Calculated properties

At the rVV10 level, a sheet of V2CS2 [P-3m1] (2 layers) shows a density of states N(E) averaged over approximately E<sub>F</sub> ± 0.2 eV of 0.362 states/eV per atom.